DFT results

WCl$_2$Br$_2$ + Cl⁻ channel of DEA to gaseous WCl$_3$Br$_2$ / PBE0-D3(BJ)//ωB97X-D3(BJ) (remark: not checked against measurements) / 0 K thermochemical limit for the reaction -0.78 eV
amorphous InGaZnO4 of low density (4.75 g/cm³), O atom (bonded to 2 In, 1 Ga and 1 Zn; 3.53 Å from the defect) at an O vacancy (charge 0; the missing O was bonded to 3 In and 1 Ga; nearest metals In at 1.6 Å, In at 2.2 Å, In at 2.5 Å, Ga at 2.6 Å and Zn at 3.4 Å) / HSE06 on r2SCAN geometries (remark: such values missed their lab check; a learned potential made the glass) / oxygen-17 quadrupolar coupling C_Q -1.89 MHz
α-quartz SiO$_2$ (space group P3$_2$21), F$_{\mathrm{O}}$, total spin moment of 1 μB in the 0 charge state and 0 μB in the -1 charge state, with a metastable structure in the 0 charge state / HISS + one-dimensional multiphonon theory with HSE06 coupling (remark: one charge is never the lowest (negative U); it has rearranged away from the named sites; one vibration describes it poorly; from an extrapolated curve; other routes probably dominate; such values missed their lab check badly, and real capture can be far faster) / direct nonradiative multiphonon hole capture cross section at T = 300 K, initial charge state -1 1.4e-21 cm²
amorphous 1:1:2 indium-gallium-zinc oxide, O atom (bonded to 2 In and 1 Ga at 1.89 to 2.11 Å), defect-free quenched configuration #3 / HSE06 on r2SCAN geometries (remark: such values missed their lab check; a learned potential made the glass) / oxygen-17 quadrupolar coupling C_Q 5.73 MHz
Cu(110) surface carrying 5.6 adsorbed fluorine atoms per nm², with no termination before adsorption, surface area of 0.72 nm² per cell / r2SCAN+rVV10 (remark: from a provisional projection) / mean ICOHP in the starting surface of the copper–copper back bonds that remain intact, surface Cu subsequently bonded to 1 added F -0.93 eV / final-state average ICOHP of the unbroken back bonds to Cu of surface Cu atoms having 1 added F neighbors -0.83 eV
isolated Mn atom on substrate-free 1T-PtS$_2$ single layer with a cross-layer S vacancy pair on nearest-neighbour top and bottom sites / rev-vdW-DF2 on r2SCAN+rVV10 geometries (remark: the same calculation in r2SCAN+rVV10 missed its lab check; the empty opening is metastable; a lower state that displaces an atom of the sheet isn't counted) / E$_{bind}$ at the most favourable binding site, free-atom reference, positive when bound 3.83 eV / ΔE$_{min}$ (ref. adatom on pristine sheet) -1.12 eV
the gas-phase dissociation HfCp2Me → HfCpMe + Cp / ωB97M-V//ωB97X-D3(BJ) (remark: not checked against measurements; spin-contaminated) / bond dissociation energy D_0 4.67 eV
the reaction CH3F* → CH3* + F* on Mo(111) / rev-vdW-DF2 (remark: this method missed its lab check) / forward barrier E$_a$,fwd, referenced to the adsorbed reactant 0.64 eV / E$_{TS}$ relative to the gas-phase reactant 0.24 eV
isolated Cl adatom on an unsupported InSe monolayer / hybrid DFT (HSE06) (remark: such values missed their lab check) / donor level (+/0) above E$_v$ 1.35 eV / donor ionization energy (+/0) 0.92 eV / CTL (+1/0) w.r.t. vacuum -5.08 eV
dissociative electron attachment to gas-phase PdCl yielding Cl⁻ and Pd / CCSD(T)//ωB97X-D3(BJ) (remark: not checked against measurements) / 0 K thermochemical limit for the reaction -0.66 eV
an isolated pair of neutral Na and La atoms, lowest electronic state found, relative to the separate atoms / scalar-relativistic MP2 (remark: not checked against measurements) / interaction energy at a separation of 1.1 Å 73.81 eV / interaction energy at a separation of 1.2 Å 53.01 eV / interaction energy at a separation of 1.3 Å 38.65 eV / interaction energy at a separation of 1.4 Å 28.28 eV / interaction energy at a separation of 1.5 Å 20.58 eV / interaction energy at a separation of 1.6 Å 14.66 eV
H$_3$PO$_4$ attack on a Sc(OH)$_2$(H$_2$O)-OSc(OH)$_2$(H$_2$O) cluster representing Sc$_2$O$_3$ with Sc–O bond rupture in aqueous medium, pathway with the entering group first bound to the metal, at 1 M etchant with 3 more explicit waters / PBE0-D3(BJ)/SMD//B3LYP-D4 (remark: this method missed its lab check; includes the metal's uptake of water; the metal may hold too few waters; forms with a further bridge, which can be much lower, were left out) / reactant-complex free energy at 25 °C, referenced to the free reactants -93.9 kJ mol⁻¹ / G$_{rel}$ of the 1st TS (forming Sc–O bond, 25 °C, zero at separated reactants) -87.8 kJ mol⁻¹ / ΔG of the intermediate vs. separated reactants (bond intact, new ligand other than H2O on the metal, 25 °C) -137.5 kJ mol⁻¹ / ΔG‡(TS2) with respect to the separated reactants for Sc–O bond scission at 25 °C -89.9 kJ mol⁻¹ / G$_{rel}$ of the product complex (25 °C, reference: infinitely separated reactants) -100.5 kJ mol⁻¹
diamond (C), N$_{\mathrm{i}}$, charge 0, spin 1/2, about C2v symmetry, nucleus: C with 4 C at 1.50 to 1.55 Å, 3.54 Å from the atom with the most spin, mean of 4 alike / hybrid DFT (HSE06) / isotropic ¹³C hyperfine coupling constant 9.62 MHz / dipolar ¹³C hyperfine coupling constant T (A∥ = a$_{iso}$ + 2T) 1.20 MHz / site spin magnetisation (Voronoi-cell integration) 0.008 electrons / spin-up minus spin-down s occupation in the atom's PAW sphere 0.001 electrons / p contribution to the site's PAW-sphere spin magnetisation 0.004 electrons
freestanding (001)-oriented brookite (Pbca) TiO$_2$ film 6 cation layers thick, top and bottom surfaces each with 3 H$_2$O added per 50 Å², Miller indices of the 9.2 × 5.4 × 5.1 Å cell / r2SCAN on r2SCAN+rVV10 geometries (remark: the same calculation in r2SCAN+rVV10 missed its lab check) / γ$_{surf}$ (mean of both faces, relative to the crystal and free H2O at 0 K) 0.02 J m⁻² / [E(slab + n H$_2$O) − E(bare slab) − n E(H$_2$O)]/n -1.170 eV
atomic H adsorbed on Ir(211) precovered with 9.1 NH per nm², 1.09 nm² cell / rev-vdW-DF2 (remark: the layer rearranges into a higher form than its reference, and a lower one may exist) / minimum bond length from adsorbed-species hydrogen to surface iridium 1.77 angstrom
surface reaction SiHCl* → SiCl* + H* on the Ni-terminated δ-Ni$_2$Si(100) surface (axes b < a < c) / rev-vdW-DF2 (remark: this method missed its lab check) / forward barrier E$_a$,fwd, referenced to the adsorbed reactant 0.24 eV